Simulation summary

Calculations on Ni1 O8 V3 Zn2 (C2) with r2SCAN+U yield a F<sub>vib</sub>(50 K) of 68 meV atom⁻¹, a F<sub>vib</sub>(100 K) of 67 meV atom⁻¹, a F<sub>vib</sub>(200 K) of 59 meV atom⁻¹, a F<sub>vib</sub>(298 K) of 45 meV atom⁻¹, a F<sub>vib</sub>(600 K) of -36 meV atom⁻¹ and a F<sub>vib</sub>(1000 K) of -198 meV atom⁻¹.
With r2SCAN+U, we obtain for Cr1 O3 V1 (R3c) a F<sub>vib</sub>(50 K) of 75 meV atom⁻¹, a F<sub>vib</sub>(100 K) of 74 meV atom⁻¹, a F<sub>vib</sub>(200 K) of 69 meV atom⁻¹, a F<sub>vib</sub>(298 K) of 58 meV atom⁻¹, a F<sub>vib</sub>(600 K) of -12 meV atom⁻¹ and a F<sub>vib</sub>(1000 K) of -160 meV atom⁻¹.
With r2SCAN+rVV10, we obtain for C<sub>4</sub>H<sub>6</sub>CdO<sub>2</sub>S<sub>4</sub> (C2/c) a F<sub>vib</sub>(50 K) of 166 meV atom⁻¹, a F<sub>vib</sub>(100 K) of 164 meV atom⁻¹, a F<sub>vib</sub>(200 K) of 155 meV atom⁻¹, a F<sub>vib</sub>(298 K) of 140 meV atom⁻¹, a F<sub>vib</sub>(600 K) of 68 meV atom⁻¹ and a F<sub>vib</sub>(1000 K) of -68 meV atom⁻¹.
Calculations on Cu2 Fe3 O8 Se2 Sr4 (I4/mmm) with r2SCAN yield a F<sub>vib</sub>(50 K) of 46 meV atom⁻¹, a F<sub>vib</sub>(100 K) of 43 meV atom⁻¹, a F<sub>vib</sub>(200 K) of 28 meV atom⁻¹, a F<sub>vib</sub>(298 K) of 4 meV atom⁻¹, a F<sub>vib</sub>(600 K) of -109 meV atom⁻¹ and a F<sub>vib</sub>(1000 K) of -317 meV atom⁻¹.
Calculations on Ag2 O5 S1 (C2/m) with r2SCAN yield a F<sub>vib</sub>(50 K) of 74 meV atom⁻¹, a F<sub>vib</sub>(100 K) of 70 meV atom⁻¹, a F<sub>vib</sub>(200 K) of 56 meV atom⁻¹, a F<sub>vib</sub>(298 K) of 35 meV atom⁻¹, a F<sub>vib</sub>(600 K) of -65 meV atom⁻¹ and a F<sub>vib</sub>(1000 K) of -251 meV atom⁻¹.
With r2SCAN, we obtain for Al1 In2 P3 (I-4m2) a F<sub>vib</sub>(50 K) of 44 meV atom⁻¹, a F<sub>vib</sub>(100 K) of 41 meV atom⁻¹, a F<sub>vib</sub>(200 K) of 26 meV atom⁻¹, a F<sub>vib</sub>(298 K) of 1 meV atom⁻¹, a F<sub>vib</sub>(600 K) of -114 meV atom⁻¹ and a F<sub>vib</sub>(1000 K) of -324 meV atom⁻¹.
With r2SCAN, we obtain for Ca6 N2 Se3 (R-3c) a F<sub>vib</sub>(50 K) of 39 meV atom⁻¹, a F<sub>vib</sub>(100 K) of 36 meV atom⁻¹, a F<sub>vib</sub>(200 K) of 19 meV atom⁻¹, a F<sub>vib</sub>(298 K) of -7 meV atom⁻¹, a F<sub>vib</sub>(600 K) of -128 meV atom⁻¹ and a F<sub>vib</sub>(1000 K) of -348 meV atom⁻¹.
With r2SCAN, we obtain for BiTaO4 (Pnna) a F<sub>vib</sub>(50 K) of 61 meV atom⁻¹, a F<sub>vib</sub>(100 K) of 58 meV atom⁻¹, a F<sub>vib</sub>(200 K) of 46 meV atom⁻¹, a F<sub>vib</sub>(298 K) of 26 meV atom⁻¹, a F<sub>vib</sub>(600 K) of -72 meV atom⁻¹ and a F<sub>vib</sub>(1000 K) of -259 meV atom⁻¹.
Calculations on Pt3In7 (Im-3m) with r2SCAN yield a F<sub>vib</sub>(50 K) of 19 meV atom⁻¹, a F<sub>vib</sub>(100 K) of 12 meV atom⁻¹, a F<sub>vib</sub>(200 K) of -16 meV atom⁻¹, a F<sub>vib</sub>(298 K) of -56 meV atom⁻¹, a F<sub>vib</sub>(600 K) of -224 meV atom⁻¹ and a F<sub>vib</sub>(1000 K) of -505 meV atom⁻¹.
Calculations on LiPbP3O9 (P-1) with r2SCAN yield a F<sub>vib</sub>(50 K) of 92 meV atom⁻¹, a F<sub>vib</sub>(100 K) of 90 meV atom⁻¹, a F<sub>vib</sub>(200 K) of 80 meV atom⁻¹, a F<sub>vib</sub>(298 K) of 65 meV atom⁻¹, a F<sub>vib</sub>(600 K) of -15 meV atom⁻¹ and a F<sub>vib</sub>(1000 K) of -171 meV atom⁻¹.
Calculations on LaCrIrO6 (P-31c) with r2SCAN+U yield a F<sub>vib</sub>(50 K) of 66 meV atom⁻¹, a F<sub>vib</sub>(100 K) of 64 meV atom⁻¹, a F<sub>vib</sub>(200 K) of 54 meV atom⁻¹, a F<sub>vib</sub>(298 K) of 37 meV atom⁻¹, a F<sub>vib</sub>(600 K) of -52 meV atom⁻¹ and a F<sub>vib</sub>(1000 K) of -225 meV atom⁻¹.
With r2SCAN, we obtain for Ca3 Pd2 (R-3) a F<sub>vib</sub>(50 K) of 22 meV atom⁻¹, a F<sub>vib</sub>(100 K) of 16 meV atom⁻¹, a F<sub>vib</sub>(200 K) of -9 meV atom⁻¹, a F<sub>vib</sub>(298 K) of -46 meV atom⁻¹, a F<sub>vib</sub>(600 K) of -204 meV atom⁻¹ and a F<sub>vib</sub>(1000 K) of -472 meV atom⁻¹.
With r2SCAN, we obtain for ilmenite-type MgGeO3 (R-3) a F<sub>vib</sub>(50 K) of 79 meV atom⁻¹, a F<sub>vib</sub>(100 K) of 79 meV atom⁻¹, a F<sub>vib</sub>(200 K) of 74 meV atom⁻¹, a F<sub>vib</sub>(298 K) of 63 meV atom⁻¹, a F<sub>vib</sub>(600 K) of -4 meV atom⁻¹ and a F<sub>vib</sub>(1000 K) of -148 meV atom⁻¹.
Calculations on Sr2BiGaS5 (Cmc21) with r2SCAN+rVV10 yield a F<sub>vib</sub>(50 K) of 32 meV atom⁻¹, a F<sub>vib</sub>(100 K) of 28 meV atom⁻¹, a F<sub>vib</sub>(200 K) of 8 meV atom⁻¹, a F<sub>vib</sub>(298 K) of -22 meV atom⁻¹, a F<sub>vib</sub>(600 K) of -157 meV atom⁻¹ and a F<sub>vib</sub>(1000 K) of -395 meV atom⁻¹.
With r2SCAN, we obtain for MnPt4 (I4/m) a F<sub>vib</sub>(50 K) of 23 meV atom⁻¹, a F<sub>vib</sub>(100 K) of 17 meV atom⁻¹, a F<sub>vib</sub>(200 K) of -7 meV atom⁻¹, a F<sub>vib</sub>(298 K) of -42 meV atom⁻¹, a F<sub>vib</sub>(600 K) of -196 meV atom⁻¹ and a F<sub>vib</sub>(1000 K) of -459 meV atom⁻¹.
With r2SCAN, we obtain for Zn2(PO4)(OH) (P-1) a F<sub>vib</sub>(50 K) of 107 meV atom⁻¹, a F<sub>vib</sub>(100 K) of 106 meV atom⁻¹, a F<sub>vib</sub>(200 K) of 98 meV atom⁻¹, a F<sub>vib</sub>(298 K) of 84 meV atom⁻¹, a F<sub>vib</sub>(600 K) of 9 meV atom⁻¹ and a F<sub>vib</sub>(1000 K) of -140 meV atom⁻¹.
Calculations on SrVO2(PO4) (P21/c) with r2SCAN yield a F<sub>vib</sub>(50 K) of 84 meV atom⁻¹, a F<sub>vib</sub>(100 K) of 82 meV atom⁻¹, a F<sub>vib</sub>(200 K) of 74 meV atom⁻¹, a F<sub>vib</sub>(298 K) of 59 meV atom⁻¹, a F<sub>vib</sub>(600 K) of -20 meV atom⁻¹ and a F<sub>vib</sub>(1000 K) of -177 meV atom⁻¹.
Calculations on Fe1 S1 Te1 (Pmn2<sub>1</sub>) with r2SCAN yield a F<sub>vib</sub>(50 K) of 43 meV atom⁻¹, a F<sub>vib</sub>(100 K) of 41 meV atom⁻¹, a F<sub>vib</sub>(200 K) of 29 meV atom⁻¹, a F<sub>vib</sub>(298 K) of 8 meV atom⁻¹, a F<sub>vib</sub>(600 K) of -100 meV atom⁻¹ and a F<sub>vib</sub>(1000 K) of -300 meV atom⁻¹.
With r2SCAN+rVV10, we obtain for Ba5 O2 P2 (Fmmm) a F<sub>vib</sub>(50 K) of 25 meV atom⁻¹, a F<sub>vib</sub>(100 K) of 18 meV atom⁻¹, a F<sub>vib</sub>(200 K) of -8 meV atom⁻¹, a F<sub>vib</sub>(298 K) of -45 meV atom⁻¹, a F<sub>vib</sub>(600 K) of -202 meV atom⁻¹ and a F<sub>vib</sub>(1000 K) of -470 meV atom⁻¹.
With r2SCAN, we obtain for Er3Al2 (P42/mnm) a F<sub>vib</sub>(50 K) of 25 meV atom⁻¹, a F<sub>vib</sub>(100 K) of 19 meV atom⁻¹, a F<sub>vib</sub>(200 K) of -5 meV atom⁻¹, a F<sub>vib</sub>(298 K) of -41 meV atom⁻¹, a F<sub>vib</sub>(600 K) of -193 meV atom⁻¹ and a F<sub>vib</sub>(1000 K) of -455 meV atom⁻¹.
Calculations on behoite (Be(OH)<sub>2</sub>) with r2SCAN yield a F<sub>vib</sub>(50 K) of 190 meV atom⁻¹, a F<sub>vib</sub>(100 K) of 189 meV atom⁻¹, a F<sub>vib</sub>(200 K) of 186 meV atom⁻¹, a F<sub>vib</sub>(298 K) of 180 meV atom⁻¹, a F<sub>vib</sub>(600 K) of 137 meV atom⁻¹ and a F<sub>vib</sub>(1000 K) of 39 meV atom⁻¹.
With r2SCAN, we obtain for Ba2 O6 Sc1 V1 (Fm-3m) a F<sub>vib</sub>(50 K) of 56 meV atom⁻¹, a F<sub>vib</sub>(100 K) of 54 meV atom⁻¹, a F<sub>vib</sub>(200 K) of 43 meV atom⁻¹, a F<sub>vib</sub>(298 K) of 23 meV atom⁻¹, a F<sub>vib</sub>(600 K) of -74 meV atom⁻¹ and a F<sub>vib</sub>(1000 K) of -260 meV atom⁻¹.
With r2SCAN+rVV10, we obtain for Cd7 Te8 Zn1 (F-43m) a F<sub>vib</sub>(50 K) of 17 meV atom⁻¹, a F<sub>vib</sub>(100 K) of 9 meV atom⁻¹, a F<sub>vib</sub>(200 K) of -23 meV atom⁻¹, a F<sub>vib</sub>(298 K) of -66 meV atom⁻¹, a F<sub>vib</sub>(600 K) of -242 meV atom⁻¹ and a F<sub>vib</sub>(1000 K) of -536 meV atom⁻¹.
With r2SCAN+rVV10, we obtain for PbO (Pnma) a F<sub>vib</sub>(50 K) of 37 meV atom⁻¹, a F<sub>vib</sub>(100 K) of 32 meV atom⁻¹, a F<sub>vib</sub>(200 K) of 10 meV atom⁻¹, a F<sub>vib</sub>(298 K) of -21 meV atom⁻¹, a F<sub>vib</sub>(600 K) of -157 meV atom⁻¹ and a F<sub>vib</sub>(1000 K) of -396 meV atom⁻¹.
Calculations on Cl7 Mo2 O2 Tl1 (Pmmn) with r2SCAN+U+rVV10 yield a F<sub>vib</sub>(50 K) of 39 meV atom⁻¹, a F<sub>vib</sub>(100 K) of 33 meV atom⁻¹, a F<sub>vib</sub>(200 K) of 11 meV atom⁻¹, a F<sub>vib</sub>(298 K) of -21 meV atom⁻¹, a F<sub>vib</sub>(600 K) of -160 meV atom⁻¹ and a F<sub>vib</sub>(1000 K) of -402 meV atom⁻¹.
Calculations on Ce2 In8 Rh1 (P4/mmm) with r2SCAN yield a F<sub>vib</sub>(50 K) of 19 meV atom⁻¹, a F<sub>vib</sub>(100 K) of 12 meV atom⁻¹, a F<sub>vib</sub>(200 K) of -16 meV atom⁻¹, a F<sub>vib</sub>(298 K) of -56 meV atom⁻¹, a F<sub>vib</sub>(600 K) of -223 meV atom⁻¹ and a F<sub>vib</sub>(1000 K) of -504 meV atom⁻¹.
With r2SCAN+rVV10, we obtain for Pd1 S6 Ti2 (P-1) a F<sub>vib</sub>(50 K) of 46 meV atom⁻¹, a F<sub>vib</sub>(100 K) of 43 meV atom⁻¹, a F<sub>vib</sub>(200 K) of 30 meV atom⁻¹, a F<sub>vib</sub>(298 K) of 8 meV atom⁻¹, a F<sub>vib</sub>(600 K) of -100 meV atom⁻¹ and a F<sub>vib</sub>(1000 K) of -302 meV atom⁻¹.
With r2SCAN+U, we obtain for Ba1 Ni2 O7 Sn2 (I4/mmm) a F<sub>vib</sub>(50 K) of 60 meV atom⁻¹, a F<sub>vib</sub>(100 K) of 58 meV atom⁻¹, a F<sub>vib</sub>(200 K) of 49 meV atom⁻¹, a F<sub>vib</sub>(298 K) of 31 meV atom⁻¹, a F<sub>vib</sub>(600 K) of -61 meV atom⁻¹ and a F<sub>vib</sub>(1000 K) of -239 meV atom⁻¹.
Calculations on Ba3 O7 Ti2 (Fmm2) with r2SCAN yield a F<sub>vib</sub>(50 K) of 55 meV atom⁻¹, a F<sub>vib</sub>(100 K) of 53 meV atom⁻¹, a F<sub>vib</sub>(200 K) of 41 meV atom⁻¹, a F<sub>vib</sub>(298 K) of 22 meV atom⁻¹, a F<sub>vib</sub>(600 K) of -78 meV atom⁻¹ and a F<sub>vib</sub>(1000 K) of -266 meV atom⁻¹.
Calculations on Zr2FeNiSb2 (R3m) with r2SCAN yield a F<sub>vib</sub>(50 K) of 34 meV atom⁻¹, a F<sub>vib</sub>(100 K) of 31 meV atom⁻¹, a F<sub>vib</sub>(200 K) of 15 meV atom⁻¹, a F<sub>vib</sub>(298 K) of -12 meV atom⁻¹, a F<sub>vib</sub>(600 K) of -136 meV atom⁻¹ and a F<sub>vib</sub>(1000 K) of -360 meV atom⁻¹.
With r2SCAN, we obtain for F1 O3 V1 Zn1 (P2<sub>1</sub>/m) a F<sub>vib</sub>(50 K) of 67 meV atom⁻¹, a F<sub>vib</sub>(100 K) of 65 meV atom⁻¹, a F<sub>vib</sub>(200 K) of 55 meV atom⁻¹, a F<sub>vib</sub>(298 K) of 38 meV atom⁻¹, a F<sub>vib</sub>(600 K) of -51 meV atom⁻¹ and a F<sub>vib</sub>(1000 K) of -225 meV atom⁻¹.
With r2SCAN, we obtain for jeppeite (K<sub>2</sub>Ti<sub>6</sub>O<sub>13</sub>) (C2/m) a F<sub>vib</sub>(50 K) of 69 meV atom⁻¹, a F<sub>vib</sub>(100 K) of 68 meV atom⁻¹, a F<sub>vib</sub>(200 K) of 60 meV atom⁻¹, a F<sub>vib</sub>(298 K) of 44 meV atom⁻¹, a F<sub>vib</sub>(600 K) of -38 meV atom⁻¹ and a F<sub>vib</sub>(1000 K) of -203 meV atom⁻¹.